{"formula": "V3Cu", "sg": "Cmmm", "case": "at 5 GPa", "xc": "DFT-r2SCAN", "distance from V to its farthest first-shell neighbor [angstrom]": 3.058, "volume change [%]": -2.538}
{"formula": "VSi2", "sg": "Fddd", "case": "-0.5% biaxial strain in the (100) plane", "xc": "DFT-r2SCAN", "distance from V to its farthest first-shell neighbor [angstrom]": 2.686, "relative change in the (100) interplanar spacing [%]": 0.172}
{"formula": "Ti6Nb2VZn3", "sg": "Cmmm", "case": "-2.4% biaxial strain in the (001) plane", "xc": "DFT-r2SCAN", "distance from V to its farthest first-shell neighbor [angstrom]": 3.215, "relative change in the (001) interplanar spacing [%]": 3.556}
{"formula": "TaVGa2", "sg": "Amm2", "case": "+1.6% biaxial strain in the (001) plane", "xc": "DFT-r2SCAN", "distance from V to its farthest first-shell neighbor [angstrom]": 3.372}